Simulation summary

Crystal; Symmetry; Case; Functional; Remark; Result
sapphire (Al2O3); -; C-on-O substitution, charge +3, spin 1/2, about C1 symmetry, nucleus: Al with 5 O at 1.76 to 2.07 Å and 1 C at 2.16 Å, 2.16 Å from the atom with the most spin; PBEsol on HSE06 geometries; -; N↑ − N↓ in the atom's Voronoi cell 0.038 electrons
gas-phase dissociation AlH3(NEtMe2) → AlH3 + NEtMe2; -; -; ωB97M-V//ωB97X-D3(BJ); not checked against measurements; bond dissociation energy at 0 K 1.34 eV
methylated amorphous SiO2 (a model of SiOCH), with 2.8 Si-CH3 and 1.4 OH per nm²; -; reaction OH* + PhPO3H2 → C6H6O3P* + H2O (PhPO3H2 = phenylphosphonic acid), 1.45 nm² cell, gas at 10 Pa; transition-state theory on ωB97M-V//r2SCAN+rVV10; "r2SCAN+rVV10 missed its lab check on sticking probabilities; one patch of a glass that a learned potential made; the slab may have a lower form"; "E_a(from adsorbed state, 250 °C) in the Arrhenius rate law 1.97 eV; lg(k/s⁻¹) for the reaction starting from the adsorbed state, 250 °C -5.8; decadic logarithm of the reaction probability per incident molecule at 250 °C -11.8"
InCl3 adsorbed on amorphous HfO2 with 6.7 OH per nm²; -; coverage 0.84 per nm², intact; r2SCAN+rVV10; one small patch, and a learned potential made the glass; "net atoms-in-molecules (Bader) charge on the adsorbate -0.12 e; vacuum energy level shift on adsorption 0.92 eV"
iPrOH adsorbed on 4H-SiC(0001), with one OH on each top Si atom; -; undissociated, 1.02 molecules/nm²; rev-vdW-DF2//r2SCAN+rVV10; "not checked against measurements; an idealized termination"; ΔE_ads (negative means binding) -0.56 eV
cubic Cu; Fm-3m, no. 225; Li solute; RPBE on r2SCAN geometries; the same calculation in r2SCAN missed its lab check on differences between solutes; activation energy for vacancy-mediated diffusion at equilibrium, referenced to the most stable site 1.57 eV
gas-phase SnH2F fragmenting into SnHF and atomic hydrogen; -; -; B2GP-PLYP-D3(BJ)//ωB97X-D3(BJ); not checked against measurements; bond dissociation energy at 0 K 1.42 eV
gas-phase reaction ScF2 → ScF + F; -; -; PBE0-D3(BJ); "not checked against measurements; a ground state's spin is unsure"; "BDE at 298 K 625.0 kJ/mol; reaction entropy at a temperature of 298 K and a pressure of 1 bar 105 J/(mol K)"
α-AlF3(01-12) at its fivefold site; -; reaction Al* + 3 F* + 3 SiBr4(g) → Al vacancy + AlBr3(g) + 3 SiFBr3(g) at a top Al atom (originally bonded to 5 F), 1.92 nm² cell; r2SCAN+rVV10; this method missed its lab check on which materials etch; overall reaction energy per atom removed 4.72 eV
the gas-phase dissociative ionization e⁻ + RhCp(PMe3) → RhCp + PMe3⁺ + 2 e⁻; -; -; ωB97M-V//ωB97X-D3(BJ); "not checked against measurements; a ground state's spin is unsure"; reaction threshold energy from thermochemistry at 0 K 9.61 eV
bare Si(100), with buckled dimers (p(2×2)); -; "surface Si atom (bonded to 3 Si, and to O of the adsorbate; 0.3 Å below the adsorbate-free surface's top heavy atom) beside intact adsorbed Co(CO)3(NO), coverage 0.85 per nm²"; HSE06 ΔSCF on r2SCAN+rVV10 geometries; its lab check passed, but had no case like this; "Si 2p3/2 XPS binding energy referred to the vacuum level of the surface before adsorption and calibrated to a single measured peak 105.06 eV; Si 2p3/2 BE shift from the substrate signal 0.77 eV"
polar orthorhombic (Pca21) Hf0.5Zr0.5O2 with Ba on 3.12% of the cation sites and compensating vacancies on 1.56% of the O sites; -; (111) film at -1% biaxial strain, one quasi-random Zr16Hf15BaO63 cell, single domain, axis 1 the long one and 3 along the polarization as counted from fluorite; DFT-r2SCAN; not checked against measurements; "e33 -1.54 C m⁻²; e31 -1.59 C m⁻²; e32 -1.83 C m⁻²; e15 -0.25 C m⁻²; e24 0.63 C m⁻²"
tetragonal niobium nitride (Nb4N3); I4/mmm, no. 139; Ru-on-Nb substitution, energetically preferred inequivalent site, rich-limit μ set by the bulk elements or by vacancies forming spontaneously, secondary compounds excluded; RPBE on r2SCAN geometries; not checked against measurements; "defect formation energy of dissolved Ru, Nb-rich chemical potentials, bulk Ru reference 2.16 eV; defect formation energy of dissolved Ru, N-rich chemical potentials, bulk Ru reference 0.79 eV"
amorphous In-Zn mixed oxide with a molar In-to-Zn ratio of 1:3; -; "Zn atom (bonded to 4 O; 2.62 Å from the defect) at interstitial H (charge +1; as a hydroxyl; nearest metals Zn at 2.5 Å, Zn at 2.5 Å, Zn at 2.6 Å, Zn at 2.6 Å and Zn at 2.6 Å)"; LAK on r2SCAN geometries; "such values missed their lab check; a learned potential made the glass; includes a lasting rearrangement of the glass"; zinc-67 quadrupolar coupling C_Q 28.5 MHz
orthorhombic vanadium iridium boride (V2IrB2); Pnnm, no. 58; crystal structure from r2SCAN, cell edges c, a, b in order of increasing length; r2SCAN with spin–orbit coupling; -; "a-axis ρ₀λ figure of merit in the constant-mean-free-path approximation 23.4 ×10⁻¹⁶ Ω m²; resistivity–mean free path product for transport along b, constant-λ approximation 17.6 ×10⁻¹⁶ Ω m²; resistivity–mean free path product for transport along c, constant-λ approximation 10.1 ×10⁻¹⁶ Ω m²; ρλ (constant λ, from direction-averaged σ) 15.1 ×10⁻¹⁶ Ω m²"
low-density a-InGaZnO4 (ρ = 4.75 g/cm³); -; "O atom (bonded to 2 In and 1 Ga; 3.03 Å from the defect) at interstitial H (charge -1; as H on metal; nearest metals In at 1.9 Å, In at 1.9 Å, Ga at 3.2 Å, Ga at 3.2 Å and Zn at 3.3 Å)"; LAK on r2SCAN geometries; "such values missed their lab check; a learned potential made the glass; usually not the lowest form at this charge; includes a lasting rearrangement of the glass"; C_Q(¹⁷O) 3.96 MHz
amorphous Ga-Zn mixed oxide with a molar Ga-to-Zn ratio of 1:2; -; "O atom (bonded to 1 Ga and 3 Zn; 3.01 Å from the defect) at an O vacancy (charge 0; the missing O was bonded to 2 Ga and 1 Zn; nearest metals Ga at 1.6 Å, Ga at 1.6 Å, Zn at 2.9 Å, Zn at 3.4 Å and Zn at 3.4 Å)"; DFT-r2SCAN; "such values missed their lab check; a learned potential made the glass; includes a lasting rearrangement of the glass; the sign means little, as η is near 1"; "C_Q(¹⁷O) 1.38 MHz; electric-field-gradient (EFG) asymmetry η 0.97"
Ru growth on Ru(0001) by thermal ALD, half-cycle A: Ru(dmbd)(CO)3, half-cycle B: N2O; -; doses: 10 Pa for 2 s then 100 Pa for 10 s, with 5 s purges, dmbd: 2,3-dimethylbutadiene; a mean-field microkinetic model on rev-vdW-DF2 (worse than guessing on published processes); "this model missed its lab check; the model has no sink for the precursor's carbon, so any that stays limits growth; no growth of Ru, with solid C favoured; that may be false, as this functional puts deposition too far uphill"; "net GPC (Ru, 100 °C) 0.00 atoms/nm²; net GPC (Ru, 200 °C) 0.00 atoms/nm²"
(210) twin in NiSi (MnP prototype); -; -; RPBE; not checked against measurements; work of separation (W_sep) 2.56 J m-2
interstitial hydrogen in amorphous gallium zinc oxide (Ga:Zn = 2:1); -; E_F at the CBM, referenced to ½H2; DD-PBE0; "a learned potential made the glass; not checked against measurements"; "SD of E_form over sites (charge state +1) 0.25 eV; SD of E_form over sites (charge state -1) 0.40 eV; standard deviation of E_form across sites for q = -1 (only the hydride included at q = -1) 0.36 eV"
surface reaction MoOCl4_ads → MoOCl3_ads + Cl_ads on Mo(110) with 10.7 × 10¹⁴ cm⁻² of preadsorbed O; -; simulation cell of 1.12 nm² in the surface plane; r2SCAN+rVV10//rev-vdW-DF2; "the same calculation in rev-vdW-DF2 missed its lab check on clean surfaces' barriers; the layer has a lower arrangement that the search missed; the barrier may be far too high, as the path may not begin at the reactant's lowest pose; the layer rearranges into a higher form than its reference, and a lower one may exist; a lower path, on which other bonds change too, may exist"; transition-state level on the energy profile, with the gas-phase reactant as zero -2.94 eV
hydroxylated m-ZrO2(-111) with 4.5 bridging OH/nm²; -; "reaction [C4H10O3P]H* + HfCl4 → [C4H10O3P]HfCl3* + HCl at a full inhibitor layer of butylphosphonic acid (bound by BuPO3H2 + OH* → PC4H10O3* + H2O; 4.5 per nm²), lateral cell area: 1.33 nm²"; HSE06-D3(BJ)//r2SCAN+rVV10; "not checked against measurements; a chelated product may be lower; the reference layer relaxed to a lower form"; overall energy change of reaction from isolated reactants to isolated products 0.30 eV
rhombohedral LaAlO3; R-3c, no. 167; Ru-on-Al substitution, Δμ_Ru = 0 eV, Δμ_Al = 0 eV, relative to the elemental phases; r2SCAN with HSE06 band edges; "not converged with the cell's size; not checked against measurements"; formation energy in the +3 charge state with the Fermi level at the valence band maximum 1.47 eV
reaction PbI3(g) + e⁻ → PbI2⁻(g) + I(g); -; -; ωB97M-V//ωB97X-D3(BJ); not checked against measurements; reaction threshold energy from thermochemistry at 0 K -1.51 eV